Computed values

[PBEsol] monoclinic La3PdZn(100) slab in C2/m, 8.2 Å thick film: density of states within about 0.2 eV of the Fermi level = 1.211 states/eV per atom
[LDA] La2NBi, slab model of the (100) surface, with a thickness of about 7 Å: density of states within about 0.2 eV of the Fermi level = 0.357 states/eV per atom
[r2SCAN] Sc3IrRh2Sn3 in P-62m, (10-10) surface, 6.4 Å film: density of states within about 0.2 eV of the Fermi level = 0.733 states/eV per atom
[PBEsol] MgRh2Zn2, slab model of the (100) surface, ~14 Å thick, indexed on the ordered crystal's axes, outermost Zn replaced by Al: density of states within about 0.2 eV of the Fermi level = 0.366 states/eV per atom
[HSE06] La8Zn in I4/mmm, (110) surface, 22.6 Å film: density of states within about 0.2 eV of the Fermi level = 1.073 states/eV per atom
[r²SCAN+rVV10] C54 TiGe2 in Fddd, (001) surface, 4.4 Å film: density of states within about 0.2 eV of the Fermi level = 0.588 states/eV per atom
[rVV10] MnCoSe2 in P-4m2 (remark: doubtful): density of states within about 0.2 eV of the Fermi level = 0.985 states/eV per atom, mean Fermi velocity = 1.792 10⁵ m/s, spin polarisation near the Fermi level = -1.53 %, shear modulus (Hill average) = 19.41 GPa, Young's modulus (Hill average) = 48.69 GPa, elastic constant C11 = 85.62 GPa
[optB88-vdW] tetragonal Ca5Ag4Zn in P4/mmm: density of states within about 0.2 eV of the Fermi level = 0.743 states/eV per atom
[HSE03] HfZr3Nb, slab model of the (010) surface, ~14 Å thick, indexed on the ordered crystal's axes, outermost Zr replaced by Ti: density of states within about 0.2 eV of the Fermi level = 1.135 states/eV per atom
[r2SCAN] trigonal Pd2Cu7(11-20) slab in P-31m, 4.5 Å thick film (remark: doubtful): density of states within about 0.2 eV of the Fermi level = 0.271 states/eV per atom
[HSE06] orthorhombic TaCo2B4(001) slab in Immm, 18.5 Å thick film: density of states within about 0.2 eV of the Fermi level = 0.270 states/eV per atom
[HSE06] tetragonal ScZr4Ru5(110) slab in P4/mmm, 9.1 Å thick film: density of states within about 0.2 eV of the Fermi level = 0.619 states/eV per atom
[HSE12] MoMnGaC in P-3m1, (11-20) surface, 5.9 Å film: density of states within about 0.2 eV of the Fermi level = 0.239 states/eV per atom, spin polarisation near the Fermi level = -2.00 %, largest spin moment on one atom = 3.636 μB
[HISS] tetragonal Ti4RhAg(110) slab in P4/mmm, 6.4 Å thick film: density of states within about 0.2 eV of the Fermi level = 0.642 states/eV per atom
[HISS] Sc4Ga2O, slab model of the (100) surface, ~8 Å thick, indexed on the ordered crystal's axes, outermost Sc replaced by Y: density of states within about 0.2 eV of the Fermi level = 0.425 states/eV per atom
[WC] ZrAuCu, slab model of the (100) surface, thickness ~8 Å, Ti replacing the outermost Au atoms: density of states within about 0.2 eV of the Fermi level = 1.017 states/eV per atom, largest spin moment on one atom = 0.002 μB
[PBEsol] PdIn2, slab model of the (111) surface, thickness ~7 Å, Cd replacing the outermost In atoms (remark: doubtful): density of states within about 0.2 eV of the Fermi level = 0.466 states/eV per atom
[PBEsol] In8Se, slab model of the (100) surface, thickness ~11 Å, Al replacing the outermost In atoms (remark: doubtful): density of states within about 0.2 eV of the Fermi level = 0.373 states/eV per atom
[r2SCAN] orthorhombic YIr2B2 in Fddd: density of states within about 0.2 eV of the Fermi level = 0.429 states/eV per atom
[PBEsol] tetragonal Y2NiIn(110) slab in P4/mmm, 9.6 Å thick film (remark: doubtful): density of states within about 0.2 eV of the Fermi level = 0.654 states/eV per atom
[WC] VWMoGe6 in Fmm2: density of states within about 0.2 eV of the Fermi level = 0.392 states/eV per atom
[LDA] LaCu3Ge2 in P63/mmc, (10-10) surface, 10.6 Å film: density of states within about 0.2 eV of the Fermi level = 0.542 states/eV per atom
[vdW-DF-C09] hexagonal V2IrC(11-20) slab in P63/mmc, 7.1 Å thick film: density of states within about 0.2 eV of the Fermi level = 0.801 states/eV per atom
[r²SCAN+SOC] hexagonal ZrAgAl(10-10) slab in P-62m, 11.7 Å thick film: density of states within about 0.2 eV of the Fermi level = 0.751 states/eV per atom